Within r2SCAN+rVV10, the (0001) surface of Cs4Zr9N12 (space group P-3) is found to have a work function of 1.91 eV.

rhombohedral V4Mo3Tc(11-20) surface (space group R-3m) was studied in r²SCAN, where its work function equals 4.64 eV.

hexagonal Ba2Th3CSb3(0001) surface (space group P63/mcm) was studied in r²SCAN, where its work function equals 1.89 eV.

The (01-12) surface of Ga2Al2C (space group R-3m) was studied in r²SCAN, where its work function equals 3.87 eV.

cubic Nb3Ru(111) surface (space group Fm-3m) was studied in r2SCAN+rVV10, where its work function equals 3.66 eV.

The (210) surface of Pd6SiAs (space group Pmc21) was studied in r²SCAN, where its work function equals 4.71 eV.

The (21-31) surface of Li6CuAl2 (space group R-3m) was studied in r²SCAN, where its work function equals 2.96 eV.

Within r²SCAN, orthorhombic Zr4BN2(023) surface (space group Cmcm) is found to have a work function of 3.65 eV.

Within r²SCAN, trigonal Nb2CSe2(0001) surface (space group P-3m1) is found to have a work function of 5.27 eV.

Within r²SCAN, rhombohedral Y4HfN5(10-17) surface (space group R-3m) is found to have a work function of 2.43 eV.

Within r2SCAN+rVV10, monoclinic Sb7Te(001) surface (space group C2/m) is found to have a work function of 4.59 eV.

Within r²SCAN, the (100) surface of Cu2AlO4 (space group Fd-3m) is found to have a work function of 6.30 eV.

hexagonal RbTa2W2N5(0001) surface (space group P-6m2) was studied in r²SCAN, where its work function equals 2.23 eV.

The (110) surface of V5B6 (space group I41/amd) was studied in r²SCAN, where its work function equals 4.64 eV.

Within r²SCAN, orthorhombic FeCo2Si3(010) surface (space group Pnma) is found to have a work function of 4.51 eV.

Within r²SCAN, orthorhombic NbGaSi(151) surface (space group Cmcm) is found to have a work function of 4.11 eV.

hexagonal TaW3N6(0001) surface (space group P63/mcm) was studied in r²SCAN, where its work function equals 3.71 eV.

Within r²SCAN, orthorhombic Y3Ni2RhAs3(101) surface (space group Cmcm) (without spin polarization) is found to have a work function of 3.69 eV.

Within r²SCAN, trigonal Sc7Ta8N16(10-12) surface (space group P-3m1) is found to have a work function of 3.31 eV.

Within r²SCAN, orthorhombic LiThCu4(201) surface (space group Cmmm) is found to have a work function of 3.30 eV.

rhombohedral Y3Pt4(3-2-12) surface (space group R-3) was studied in r²SCAN, where its work function equals 3.56 eV.

orthorhombic La2Th(051) surface (space group Immm) was studied in r2SCAN+rVV10, where its work function equals 3.22 eV.

Within r²SCAN, orthorhombic Mn2CoSn3(041) surface (space group Cmmm) is found to have a work function of 4.21 eV.

monoclinic Ba3AlN3(100) surface (space group P21/c) was studied in r2SCAN+rVV10, where its work function equals 1.85 eV.